{"compound": "Bi-IV", "space_group": "Cmce", "system": "-3% uniaxial strain along [010], other dimensions held", "method": "HSE06", "DOS within ~0.2 eV of E_F [states/eV per atom]": 0.478, "axial stress under uniaxial loading (tensile positive) [GPa]": -2.188}
{"compound": "Sn2PtLaSi", "space_group": "No. 107", "method": "AM05", "DOS within ~0.2 eV of E_F [states/eV per atom]": 0.305}
{"compound": "Zn3PdBa", "space_group": "No. 221", "system": "pressure: 4 GPa", "method": "HSE06", "DOS within ~0.2 eV of E_F [states/eV per atom]": 0.335}
{"compound": "AuNb8", "space_group": "No. 139", "method": "r2SCAN+SOC", "DOS within ~0.2 eV of E_F [states/eV per atom]": 0.850}
{"compound": "GaCu8", "space_group": "No. 139", "method": "PBEsol", "DOS within ~0.2 eV of E_F [states/eV per atom]": 0.305}
{"compound": "V2CSb", "space_group": "No. 194", "method": "HSE06", "DOS within ~0.2 eV of E_F [states/eV per atom]": 0.570}
{"compound": "Ag6Pt", "space_group": "No. 139", "method": "WC", "DOS within ~0.2 eV of E_F [states/eV per atom]": 0.314}
{"compound": "CdSn3S4", "space_group": "No. 221", "system": "-2.4% equibiaxial strain in (001), other strain components zero", "method": "PBEsol", "DOS within ~0.2 eV of E_F [states/eV per atom]": 0.162, "elastic strain energy [meV/atom]": 16.53, "average in-plane stress (σ_xx + σ_yy)/2 (tensile > 0) [GPa]": -4.678}
{"compound": "AlCu2Pd4Y", "space_group": "No. 166", "method": "r2SCAN", "DOS within ~0.2 eV of E_F [states/eV per atom]": 0.396}
{"compound": "CsCl-type PbTe", "system": "pressure: 1.5 GPa", "method": "HSE06", "DOS within ~0.2 eV of E_F [states/eV per atom]": 0.450, "Fermi velocity averaged over the Fermi surface [10⁵ m/s]": 6.958}
{"compound": "In3MgIr", "space_group": "No. 221", "method": "HSE06", "DOS within ~0.2 eV of E_F [states/eV per atom]": 0.354}
{"compound": "Sn2NbS6", "space_group": "No. 12", "method": "HSE06+D3(BJ)", "DOS within ~0.2 eV of E_F [states/eV per atom]": 0.112}
{"compound": "AuFeY2", "space_group": "No. 123", "system": "+1.5% equibiaxial strain in (001), other strain components zero", "method": "r2SCAN", "DOS within ~0.2 eV of E_F [states/eV per atom]": 0.944, "Fermi velocity averaged over the Fermi surface [10⁵ m/s]": 3.608, "spin polarization ratio near the Fermi energy [%]": -29.47, "largest on-site spin moment [μB]": 2.753}
{"compound": "Cu3Pd5", "space_group": "No. 123", "system": "sheared by +1.5% between the [100] and [001] axes", "method": "WC", "DOS within ~0.2 eV of E_F [states/eV per atom]": 1.146}
{"compound": "La5As4Sb", "space_group": "No. 139", "method": "HSE06", "DOS within ~0.2 eV of E_F [states/eV per atom]": 0.039}
{"compound": "D022 TaAl3", "space_group": "I4/mmm", "method": "TPSS", "DOS within ~0.2 eV of E_F [states/eV per atom]": 0.168, "Fermi velocity averaged over the Fermi surface [10⁵ m/s]": 3.280}
{"compound": "Zr3NbTi2Ge4", "space_group": "Amm2", "method": "SCAN", "DOS within ~0.2 eV of E_F [states/eV per atom]": 0.791}
{"compound": "MoZr2Ge2", "space_group": "No. 127", "method": "AM05", "DOS within ~0.2 eV of E_F [states/eV per atom]": 0.331}
{"compound": "Nb4SiC5", "space_group": "No. 160", "method": "MS1", "DOS within ~0.2 eV of E_F [states/eV per atom]": 0.655}
{"compound": "CrNb3N4", "space_group": "No. 166", "system": "at the lattice parameters of Hf3CrN4", "method": "LDA", "remark": "doubtful", "DOS within ~0.2 eV of E_F [states/eV per atom]": 0.551, "largest on-site spin moment [μB]": 1.964}
{"compound": "NpAsTe", "space_group": "No. 129", "method": "LDA", "DOS within ~0.2 eV of E_F [states/eV per atom]": 2.898, "spin polarization ratio near the Fermi energy [%]": 92.40, "largest on-site spin moment [μB]": 3.332}
{"compound": "In5PtHf", "space_group": "No. 123", "method": "r2SCAN", "DOS within ~0.2 eV of E_F [states/eV per atom]": 0.395, "arithmetic mean of the Voigt and Reuss shear moduli [GPa]": 23.61, "E_VRH [GPa]": 65.18, "elastic modulus C11 [GPa]": 133.3, "elastic modulus C12 [GPa]": 58.52, "elastic modulus C13 [GPa]": 76.00}
{"compound": "Zr2HfN", "space_group": "No. 65", "method": "PBEsol+SOC", "DOS within ~0.2 eV of E_F [states/eV per atom]": 0.520}
{"compound": "Pd4CuIn5", "space_group": "P3m1", "system": "+1% biaxial strain in the (0001) plane", "method": "mBEEF", "DOS within ~0.2 eV of E_F [states/eV per atom]": 0.414}
{"compound": "face-centered cubic Ag", "method": "HSE06", "DOS within ~0.2 eV of E_F [states/eV per atom]": 0.237, "Fermi velocity averaged over the Fermi surface [10⁵ m/s]": 16.07, "arithmetic mean of the Voigt and Reuss shear moduli [GPa]": 28.67, "E_VRH [GPa]": 77.58, "isotropic Poisson ratio (VRH)": 0.353, "polycrystalline P-wave velocity [km s⁻¹]": 3.533, "expt.": "shear modulus = 30.3 GPa (fcc), Young's modulus = 82.7 GPa (293 K, isotropic aggregate), Poisson's ratio = 0.37 (fcc, annealed), longitudinal speed of sound = 3.65 km/s (isotropic)"}
{"compound": "Ir3PtGe2", "space_group": "No. 187", "method": "N12", "DOS within ~0.2 eV of E_F [states/eV per atom]": 0.413}
{"compound": "MnB4", "space_group": "No. 58", "system": "+3% equibiaxial strain in (100), other strain components zero", "method": "MS0", "DOS within ~0.2 eV of E_F [states/eV per atom]": 0.095, "spin polarization ratio near the Fermi energy [%]": -13.90, "largest on-site spin moment [μB]": 0.667}
{"compound": "TaRuFeTl", "space_group": "F-43m", "method": "r2SCAN+rVV10", "DOS within ~0.2 eV of E_F [states/eV per atom]": 0.268, "Fermi velocity averaged over the Fermi surface [10⁵ m/s]": 1.950}
{"compound": "MgCoTi2", "space_group": "No. 216", "method": "BEEF-vdW", "remark": "doubtful", "DOS within ~0.2 eV of E_F [states/eV per atom]": 1.354, "Fermi velocity averaged over the Fermi surface [10⁵ m/s]": 1.887, "spin polarization ratio near the Fermi energy [%]": 63.65, "arithmetic mean of the Voigt and Reuss shear moduli [GPa]": 19.04, "E_VRH [GPa]": 53.42, "elastic modulus C11 [GPa]": 105.9}
{"compound": "W2TaN3", "space_group": "No. 155", "system": "at the lattice parameters of TaV2N3", "method": "r2SCAN", "DOS within ~0.2 eV of E_F [states/eV per atom]": 0.382, "arithmetic mean of the Voigt and Reuss shear moduli [GPa]": 278.6, "E_VRH [GPa]": 723.3, "elastic modulus C11 [GPa]": 921.9, "elastic modulus C12 [GPa]": 346.8, "elastic modulus C13 [GPa]": 440.7}
{"compound": "RuCo8", "space_group": "I4/mmm", "method": "PBEsol", "DOS within ~0.2 eV of E_F [states/eV per atom]": 1.513, "spin polarization ratio near the Fermi energy [%]": -27.82, "largest on-site spin moment [μB]": 1.540}
{"compound": "AgPt2Mg4", "space_group": "No. 166", "system": "(0001) biaxial strain, ε = -1.6%", "method": "r2SCAN", "DOS within ~0.2 eV of E_F [states/eV per atom]": 0.346, "elastic strain energy [meV/atom]": 4.843, "average in-plane stress (σ_xx + σ_yy)/2 (tensile > 0) [GPa]": -2.580}